First-principles data

Cu2AsBr (P3m1), [11-20] axis strained uniaxially by -3% | r2SCAN | density of states within about 0.2 eV of the Fermi level: 0.294 states/eV per atom | mean Fermi velocity: 5.825 10⁵ m/s